First-principles data

C4H8CdF4MoN2O4 (space group P3221) by r2SCAN with spin–orbit coupling => valence spin splitting 0.00 meV, conduction spin splitting 2 meV
CsBrF (space group I4/mmm) by HSE06 hybrid DFT => calculated band gap 3.9 eV
lutetium (Lu) (space group R-3m) by r2SCAN meta-GGA => mean Bader charge (Lu) 0.01 e
MgGa2 (space group P63/mmc) by r2SCAN meta-GGA => states at the Fermi level per eV per atom of its element (Ga 4s) 0.083, states at the Fermi level per eV per atom of its element (Ga 4p) 0.18